the reaction AlH2(Cp)* → AlH2* + (Cp)* on Al-terminated θ-CuAl2(001) by harmonic transition-state theory on RPBE//rev-vdW-DF2 → 200 °C forward rate constant, log10(k/s⁻¹) 5.6, 300 °C forward rate constant, log10(k/s⁻¹) 6.6, 400 °C forward rate constant, log10(k/s⁻¹) 7.2, base-10 logarithm of the per-site reverse rate constant in s⁻¹ at 300 °C and unit coverages 7.2, log10 of the fraction of gas-phase collisions with the surface that lead to reaction at 300 °C -1.7
elementary step AlBrCl* → AlBr* + Cl* at the Al/Sc-terminated (111) surface of Al3Sc by harmonic transition-state theory on rev-vdW-DF2 (remark: this method missed its lab check on barriers) → 200 °C forward rate constant, log10(k/s⁻¹) 10.4, 300 °C forward rate constant, log10(k/s⁻¹) 10.8, 400 °C forward rate constant, log10(k/s⁻¹) 11.1, base-10 logarithm of the per-site reverse rate constant in s⁻¹ at 300 °C and unit coverages 10.3
the reaction CHNH* → HCN* + H* on Al-terminated Al3Ti(110) by harmonic transition-state theory on rev-vdW-DF2 (remark: this method missed its lab check on barriers) → 200 °C forward rate constant, log10(k/s⁻¹) 4.5, 300 °C forward rate constant, log10(k/s⁻¹) 6.1, 400 °C forward rate constant, log10(k/s⁻¹) 7.2, base-10 logarithm of the per-site reverse rate constant in s⁻¹ at 300 °C and unit coverages 4.3
the reaction N(CH3)3* → CH3N(CH2)CH3* + H* on W(110) by harmonic transition-state theory on RPBE//rev-vdW-DF2 → 200 °C forward rate constant, log10(k/s⁻¹) 6.5, 300 °C forward rate constant, log10(k/s⁻¹) 7.6, 400 °C forward rate constant, log10(k/s⁻¹) 8.3, base-10 logarithm of the per-site reverse rate constant in s⁻¹ at 300 °C and unit coverages 1.0, log10 of the fraction of gas-phase collisions with the surface that lead to reaction at 300 °C -8.4
formation of CH2C* and H* from CH2CH* on the Mo/N-terminated β-Mo2N(001) slab by harmonic transition-state theory on r2SCAN+rVV10//rev-vdW-DF2 (remark: the same calculation in rev-vdW-DF2 missed its lab check on barriers) → 200 °C forward rate constant, log10(k/s⁻¹) 12.3, 300 °C forward rate constant, log10(k/s⁻¹) 12.4, 400 °C forward rate constant, log10(k/s⁻¹) 12.4, base-10 logarithm of the per-site reverse rate constant in s⁻¹ at 300 °C and unit coverages 6.9
reaction Ta(N(CH3)2)5(NH)* → Ta(N(CH3)2)5* + NH* on N-terminated ε-TaN(10-11) by harmonic transition-state theory on RPBE//rev-vdW-DF2 → 200 °C forward rate constant, log10(k/s⁻¹) 9.5, 300 °C forward rate constant, log10(k/s⁻¹) 10.0, 400 °C forward rate constant, log10(k/s⁻¹) 10.4, base-10 logarithm of the per-site reverse rate constant in s⁻¹ at 300 °C and unit coverages 1.5
step in which adsorbed CH2CHC and adsorbed O react to give adsorbed CHCHC and adsorbed OH on Co(0001) by harmonic transition-state theory on optB88-vdW//rev-vdW-DF2 (remark: the same calculation in rev-vdW-DF2 missed its lab check on barriers) → log10 of the site-normalized forward rate constant in s⁻¹ at unit coverages, 200 °C 1.2, log10 of the site-normalized forward rate constant in s⁻¹ at unit coverages, 300 °C 3.3, log10 of the site-normalized forward rate constant in s⁻¹ at unit coverages, 400 °C 4.8, base-10 logarithm of the per-site reverse rate constant in s⁻¹ at 300 °C and unit coverages 5.2
Ti(HI)(NH)I2* → Ti(NH)I2* + HI* on N/Ti-terminated TiN(100) by harmonic transition-state theory on RPBE//rev-vdW-DF2 → 200 °C forward rate constant, log10(k/s⁻¹) 13.0, 300 °C forward rate constant, log10(k/s⁻¹) 12.9, 400 °C forward rate constant, log10(k/s⁻¹) 12.8, base-10 logarithm of the per-site reverse rate constant in s⁻¹ at 300 °C and unit coverages 10.9
H2_ads + F_ads -> HF_ads + H_ads on Al3Ta(110) (Al-terminated) by harmonic transition-state theory on RPBE//rev-vdW-DF2 → log10 of the site-normalized forward rate constant in s⁻¹ at unit coverages, 200 °C -5.3, log10 of the site-normalized forward rate constant in s⁻¹ at unit coverages, 300 °C -2.6, log10 of the site-normalized forward rate constant in s⁻¹ at unit coverages, 400 °C -0.7, base-10 logarithm of the per-site reverse rate constant in s⁻¹ at 300 °C and unit coverages 11.5
reaction BC* → B* + C* on Al/Ni-terminated NiAl(110) by harmonic transition-state theory on RPBE//rev-vdW-DF2 (remark: the saddle has no imaginary mode on a rigid slab) → 200 °C forward rate constant, log10(k/s⁻¹) -0.6, 300 °C forward rate constant, log10(k/s⁻¹) 1.8, 400 °C forward rate constant, log10(k/s⁻¹) 3.5, base-10 logarithm of the per-site reverse rate constant in s⁻¹ at 300 °C and unit coverages 2.7
the reaction SiBr2Cl2* → SiBr2Cl* + Cl* on Si-terminated C49-TiSi2(021) (axes a < c < b) by harmonic transition-state theory on RPBE//rev-vdW-DF2 (remark: the reactant is unbound in this method, so this means little) → 200 °C forward rate constant, log10(k/s⁻¹) 2.9, 300 °C forward rate constant, log10(k/s⁻¹) 4.6, 400 °C forward rate constant, log10(k/s⁻¹) 5.8
step in which adsorbed N(CH3)2 and adsorbed O react to give adsorbed CH3NCH2 and adsorbed OH on Ru(0001) by harmonic transition-state theory on RPBE//rev-vdW-DF2 → log10 of the site-normalized forward rate constant in s⁻¹ at unit coverages, 200 °C -1.4, log10 of the site-normalized forward rate constant in s⁻¹ at unit coverages, 300 °C 1.1, log10 of the site-normalized forward rate constant in s⁻¹ at unit coverages, 400 °C 2.8, base-10 logarithm of the per-site reverse rate constant in s⁻¹ at 300 °C and unit coverages 4.0
the reaction CH3CH(CH3)C(CH3)CH3* → CH3C(CH3)C(CH3)CH3* + H* on Ru/Si-terminated CsCl-type RuSi(110) by harmonic transition-state theory on r2SCAN+rVV10//rev-vdW-DF2 (remark: the same calculation in rev-vdW-DF2 missed its lab check on barriers) → 200 °C forward rate constant, log10(k/s⁻¹) 11.8, 300 °C forward rate constant, log10(k/s⁻¹) 12.3, 400 °C forward rate constant, log10(k/s⁻¹) 12.6, base-10 logarithm of the per-site reverse rate constant in s⁻¹ at 300 °C and unit coverages 11.1
the reaction Al(CH3)2BrCl* → Al(CH3)2Cl* + Br* on Al-terminated γ-TiAl(110) by harmonic transition-state theory on optB88-vdW//rev-vdW-DF2 (remark: the same calculation in rev-vdW-DF2 missed its lab check on barriers) → 200 °C forward rate constant, log10(k/s⁻¹) 7.0, 300 °C forward rate constant, log10(k/s⁻¹) 8.0, 400 °C forward rate constant, log10(k/s⁻¹) 8.7, base-10 logarithm of the per-site reverse rate constant in s⁻¹ at 300 °C and unit coverages 8.7
the reaction cyclo[CH2CH2CH2CHCH]* → cyclo[CH2CH2CHCHCH]* + H* on Si-terminated MnP-type RhSi(011) (axes b < a < c) by harmonic transition-state theory on r2SCAN+rVV10//rev-vdW-DF2 (remark: the same calculation in rev-vdW-DF2 missed its lab check on barriers) → 200 °C forward rate constant, log10(k/s⁻¹) 7.4, 300 °C forward rate constant, log10(k/s⁻¹) 8.5, 400 °C forward rate constant, log10(k/s⁻¹) 9.3, base-10 logarithm of the per-site reverse rate constant in s⁻¹ at 300 °C and unit coverages 6.7, log10 of the fraction of gas-phase collisions with the surface that lead to reaction at 300 °C -0.1
surface reaction MoOCl4_ads → MoCl4_ads + O_ads on Mo(321) with 10.8 × 10¹⁴ cm⁻² of preadsorbed O, surface cell area 1.11 nm² by harmonic transition-state theory on optB88-vdW//rev-vdW-DF2 (remark: the same calculation in rev-vdW-DF2 missed its lab check on clean surfaces' barriers; the layer rearranges into a higher form than its reference, and a lower one may exist; it may split as it lands; the barrier may be far too high, as the top wasn't joined to the reactant; no saddle, as the path falls straight to the products; may be too fast, as any rise to the separated fragments isn't counted) → 200 °C forward rate constant, log10(k/s⁻¹) 5.8, 300 °C forward rate constant, log10(k/s⁻¹) 6.9, 400 °C forward rate constant, log10(k/s⁻¹) 7.8